crystal; symmetry; case; method; result
LiAgBr₃; Cc; -; r²SCAN+rVV10; "spectral reflectance R(λ) at 450 nm 9 %; spectral reflectance R(λ) at 550 nm 17 %; spectral reflectance R(λ) at 633 nm 23 %; spectral reflectance R(λ) at 650 nm 25 %"
RbPbPdF₆; Imma; -; r2SCAN; "calculated min. direct gap 1.34 eV; calculated E_g (with SOC) 1.32 eV"
Sr₂Am(PO₄)₂; R-3m; -; r2SCAN; "hole effective density of states (Nv) at 300 K 2.6e+21 cm^-3; separation of the two highest valence bands in the VBM spin channel 0.00 eV"
HgFe(SCN)4; I-4; -; HSE06; "calculated min. direct gap 2.51 eV; calculated E_g (with SOC) 2.43 eV"
Sc6Rh5Au; Cmmm; -; r2SCAN; "C11 205 GPa; C12 95.9 GPa; C13 126 GPa; C22 208 GPa; C23 123 GPa; C33 188 GPa"
K₄InO₃; P-1; -; r2SCAN; "m_e* at 24° from [1−11] 0.60 mₑ; effective mass of electrons at an angle of 22° to the crystallographic b axis 0.71 mₑ; m_e* at 16° from [11−1] 1.2 mₑ"
ordered SrGa₁.₅Al₀.₅; Fmmm; -; r2SCAN; "Drude plasma frequency 3.65 eV; Fermi-surface rms average of v_F 5.72 ×10⁵ m/s; electrical resistivity times electron MFP 22.3 ×10⁻¹⁶ Ω m²; lowest Drude plasma frequency 2.65 eV; ħω_p (max) 4.08 eV; resistivity × MFP along the best axis 18.4 ×10⁻¹⁶ Ω m²"
MgGaTe₃; P2₁/m; -; r²SCAN+rVV10; "ε″ (interband, 0.5 eV) 4.3; ε″ (interband, 0.75 eV) 0.92; ε″ (interband, 1 eV) 0.48; ε″ (interband, 1.25 eV) 0.64; ε″ (interband, 1.5 eV) 0.89; ε″ (interband, 2 eV) 1.2"
Na₂Sc₂ThTe₆; C2/m; -; r²SCAN+rVV10; volume per atom 32.2 A^3/atom
Rh₆SiB₃; P2₁/m; -; r2SCAN; "L* 74; CIELAB red-green coordinate a* 3; CIELAB b* 6; C* value in CIELAB color space 7"
Pd₅B; P2₁/c; -; r2SCAN; "EFG V_zz (B) -0.12 ×10²¹ V/m²; B-site field-gradient asymmetry parameter 0.79; B quadrupolar coupling constant C_Q (absolute value) 0.113 MHz; highest zero-field quadrupole resonance frequency of the B nuclei 0.062 MHz"
YPd₄As₂; Cmmm; -; r2SCAN; "shortest Pd–As distance 2.42 angstrom; shortest Y–Pd distance 3.16 angstrom"
Ti₂MoRh₉; P4/mmm; -; r2SCAN; "Re(ε) at 633 nm -0.14; imaginary part of the dielectric constant at a wavelength of 633 nm 51"
Cs3Bi3SnS8; R-3m; -; r²SCAN+rVV10; "electron effective mass in the ab plane 0.47 mₑ; electron m* (∥ c) 0.68 mₑ"
RhTe6Br3; R-3c; -; r²SCAN+rVV10; "C11 37.4 GPa; C12 12.2 GPa; C13 14.0 GPa; C33 61.2 GPa; C44 8.3 GPa; C14 6.6 GPa"
GdAl₂; Fd-3m; -; r2SCAN; "Drude plasma frequency 3.74 eV; Fermi-surface rms average of v_F 5.70 ×10⁵ m/s; electrical resistivity times electron MFP 20.9 ×10⁻¹⁶ Ω m²; degree of spin polarization of the current -37 %"
Ti₃PdN; Imma; -; r2SCAN; DOS(E_F) 0.58 per eV per atom
Y₄Ru₂Cu; R-3m; -; r2SCAN; "Y 4d PDOS at E_F (states/eV/Y atom) 0.51; Ru 4d PDOS at E_F (states/eV/Ru atom) 0.25; Cu 3d PDOS at E_F (states/eV/Cu atom) 0.029"
ZrGaAl; Pnma; -; r2SCAN; "Al 3p electron count per atom (filled states) 2.1; centroid of the occupied Al 3p PDOS (E_F = 0) -3.86 eV"
barium hexafluorohafnate (BaHfF₆); R-3m; -; r²SCAN shifted to the HSE06 gap; "direct optical absorption onset E_onset at 1 μm⁻¹ 9.74 eV; calculated absorption onset relative to the band gap 0.44 eV; direct optical absorption onset E_onset at 10 μm⁻¹ 9.88 eV; direct-transition absorption coefficient α(589 nm) 0.00 per μm; η_max of an ideal 0.5 μm thick solar cell (direct transitions only) 0.0 %"
Y₅Ir₄Sn; P4/mmm; -; r2SCAN; "ε″ (interband, 3 eV) 11; ε″ (interband, 5 eV) 11"
La₄Cu₃Sb₈; I-42m; Sb-121 Mossbauer data; r²SCAN+rVV10; mean isomer shift δ with respect to InSb -0.07 mm/s
NiPt₈Al₂; C2/m; -; r2SCAN; formation enthalpy -0.49 eV per atom
Ca₂ZnGe₂; C2/m; -; r2SCAN; "Drude plasma frequency 1.49 eV; Fermi-surface rms average of v_F 3.85 ×10⁵ m/s; electrical resistivity times electron MFP 97.2 ×10⁻¹⁶ Ω m²; lowest Drude plasma frequency 1.06 eV; ħω_p (max) 1.84 eV; resistivity × MFP along the best axis 68.7 ×10⁻¹⁶ Ω m²"